First-principles data

LaAg7Al6O14 (R-3)
functional: DFT (r2SCAN)
formation energy: -2.11 eV/atom

Si5O9Te (P21)
functional: hybrid DFT (HSE06)
calculated band gap E_g: 4.22 eV

KTl3(SeO3)2 (C2/m)
functional: hybrid DFT (HSE06)
calculated direct band gap: 3.76 eV
ρ: 6.02 g/cm3
ΔE vs. competing phases: 22 meV/atom

Ti3WN4 (I-43m)
functional: DFT (r2SCAN)
shear elastic modulus: 176 GPa
E: 443 GPa

AlW3N6 (P63/mcm)
functional: DFT (r2SCAN)
calculated band gap E_g: 0.00 eV

LiTiWSbO8 (P-421m)
functional: DFT (r2SCAN)
cell volume per atom: 11.0 A^3/atom

Ti13S24 (P-1)
functional: DFT (r2SCAN)
shear elastic modulus: 36 GPa
E: 85 GPa

TlScSiS4 (C2/m)
functional: DFT (r2SCAN)
ρ: 3.80 g/cm3
ΔE vs. competing phases: 19 meV/atom
cohesive energy (E_coh): 4.47 eV/atom

Zr2Se3S3 (Pm)
functional: DFT (r2SCAN)
bulk modulus K: 30 GPa

Zn8Al8BiAs7S8 (R3m)
functional: r2SCANh
calculated band gap E_g: 1.56 eV

LaMoSbO6 (P-1)
functional: DFT (r2SCAN)
shear elastic modulus: 45 GPa
E: 114 GPa

K2Zn13Te14 (P-4m2)
functional: hybrid DFT (HSE06)
calculated band gap E_g: 2.02 eV

CsSi (I41/acd)
functional: r2SCAN+rVV10
ρ: 3.66 g/cm3
cohesive energy (E_coh): 2.99 eV/atom

RhPdAuIn2 (Cmmm), (511) surface
functional: r2SCAN+rVV10
work function: 4.76 eV

ordered Ba1.5Sr0.5Si (P21/m), (100) surface
functional: DFT-PBEsol
work function: 1.69 eV

CaHf8O17 (R3), (10-11) surface
functional: DFT (r2SCAN)
E_surf: 1.40 J/m2